First-principles data

We ran optB88-vdW//r2SCAN+rVV10 on the reaction MoO2Br2 → MoO2Br* + Br* on bare Co(0001) (0.84 nm² cell) (remark: not checked against measurements) and found that its ΔEr for forming the adsorbed products from the non-interacting reactants, with the surface annealed is -2.88 eV.
When the reaction OH(surface) + HCl(g) → Cl(surface) + H2O(g) on hydroxylated bixbyite Y2O3(111) with a bridging OH coverage of 3.1 per nm², in which 3.1 OH per nm² have been replaced by Cl (1.94 nm² cell) is calculated with rev-vdW-DF2//r2SCAN+rVV10 (remark: not checked against measurements), the mean reaction energy between zero coverage and this coverage is -0.65 eV and the average reaction energy from 2.1 per nm² to this coverage is -0.30 eV.
We ran HISS on interstitial H next to interstitial O in InGaZnO4 in P2/m (with its cations ordered, net spin 1 μB at charge 0 and 0 μB at charge -1) (remark: one charge is never the lowest (negative U); the carrier changes its orbital on the way; one vibration describes it poorly; such barriers missed their lab check, and real ones can be far lower) and found that its classical activation energy for electron capture at charge 0, from the CC diagram is 0.03 eV, its non-radiative electron-capture barrier by Marcus theory, starting from charge state 0 is 0.05 eV and its non-radiative hole-capture barrier by Marcus theory, starting from charge state -1 is 0.01 eV.
We ran r2SCAN meta-GGA on a Ga atom (bonded to 4 O; to 5 O without the defect; 2.41 Å from the defect) at an O vacancy holding one H (charge +1; as H on metal; the missing O was bonded to 2 Ga and 2 Zn; nearest metals Ga at 1.9 Å, Zn at 2.0 Å, Zn at 2.3 Å, Ga at 2.4 Å and Ga at 3.2 Å) in amorphous Ga-Zn-O with Ga:Zn = 5:1 (remark: such values missed their lab check; a learned potential made the glass) and found that its C_Q (e²qQ/h) of ⁷¹Ga is 27.0 MHz and its quadrupolar asymmetry parameter ηQ is 0.39.
When acetic acid adsorbed on Ru(0001), with a quarter layer of O in hcp hollows (2×2) (coverage 0.99 per nm², intact) is calculated with RPA@PBEsol//r2SCAN+rVV10 (remark: not checked against measurements), the binding energy to the surface (negative if bound) is -1.06 eV.
We ran r2SCAN meta-GGA on a silicon dopant on a phosphorus site in zinc-blende AlP (charge -1) and found that its off-center displacement of Si is 0.00 Å.
We ran rev-vdW-DF2//r2SCAN+rVV10 on the reaction Ru(dmpd)2 → C14H21Ru* + H* (by C-H scission; Ru(dmpd)2 = bis(2,4-dimethylpentadienyl)ruthenium) on clean W(110) (1.13 nm² cell) (remark: r2SCAN+rVV10 missed its lab check on barriers; crowded by its periodic images; the adsorbed molecule has a nearly broken bond) and found that its activation barrier relative to the adsorbed state is 0.44 eV.
We ran HSE06 + Boltzmann transport with a constant relaxation time on ZrHg3 in #221 (r2SCAN structure) (remark: the same calculation in r2SCAN missed its lab check on Hall coefficients for a constant mean free path; the lattice has imaginary phonons at 295 K in one or more functionals; the mean Hall coefficient's sign depends on the scattering that is assumed) and found that its ordinary RH at 295 K (low-field limit, negative if electron-like) is -2.30 ×10⁻¹⁰ m³/C.